Calculated properties

r2SCAN+D4 run on hafnium oxysulfide in P213 finished: energy of formation = -2.85 eV/atom
r2SCAN+rVV10 run on Cu2LiPSe4 in Pmn21 finished: energy of formation = -0.43 eV/atom
PBEsol run on AuLa4 in I4/m finished: energy of formation = -0.29 eV/atom
HSE06 run on V3LaO9 in P21/m finished: energy of formation = -2.70 eV/atom
r2SCANh run on Zn4Hg4Mg8TeS15 in Cm finished: energy of formation = -1.11 eV/atom
r2SCAN+rVV10 run on SnNaSbTe3 in P3m1 finished: energy of formation = -0.45 eV/atom
r2SCAN run on Ag2SrGeSe4 in I-4 finished: energy of formation = -0.68 eV/atom
r2SCAN run on Ce2CuGa3 in P3m1 finished: energy of formation = -0.59 eV/atom